{"formula": "amorphous ternary oxide containing indium and gallium in a mole ratio of 1 to 5", "case": "Ga atom (bonded to 5 O; 3.87 Å from the defect) at interstitial H (charge -1; as a hydroxyl; nearest metals Ga at 2.6 Å, Ga at 2.6 Å, Ga at 2.7 Å, Ga at 2.8 Å and Ga at 3.0 Å)", "xc": "DFT-r2SCAN", "remark": "such values missed their lab check; a learned potential made the glass; metals trap two of the electrons, and in HSE06 such forms are almost never as stable as charge +1; includes a lasting rearrangement of the glass", "quadrupole coupling C_Q of ⁷¹Ga [MHz]": 28.5, "field-gradient asymmetry η": 0.55}
{"formula": "amorphous Ga2O3", "case": "Ga atom (bonded to 5 O; 3.93 Å from the defect) at interstitial H (charge -1; as H on metal; nearest metals Ga at 1.7 Å, Ga at 1.9 Å, Ga at 2.8 Å, Ga at 3.2 Å and Ga at 3.3 Å)", "xc": "HSE06 on r²SCAN geometries", "remark": "such values missed their lab check; a learned potential made the glass; usually not the lowest form at this charge", "quadrupole coupling C_Q of ⁷¹Ga [MHz]": 8.0}
{"formula": "amorphous In-Ga oxide (In:Ga = 1:2)", "case": "Ga atom (bonded to 4 O; 3.63 Å from the defect) at an O vacancy with one H 3.4 Å away (charge +1; as H on metal; the missing O was bonded to 1 In and 3 Ga; the metals nearest to the vacant site are Ga at 1.8 Å, Ga at 2.0 Å, Ga at 2.2 Å, In at 2.7 Å and Ga at 3.3 Å)", "xc": "LAK on r²SCAN geometries", "remark": "such values missed their lab check; a learned potential made the glass", "quadrupole coupling C_Q of ⁷¹Ga [MHz]": -20.6}
{"formula": "amorphous 1:4:1 indium-gallium-zinc oxide", "case": "Ga atom (bonded to 4 O at 1.81 to 1.90 Å) (the lower in coupling of 2 such), pristine, quenched model 5", "xc": "LAK on r²SCAN geometries", "remark": "such values missed their lab check; a learned potential made the glass", "quadrupole coupling C_Q of ⁷¹Ga [MHz]": 9.9}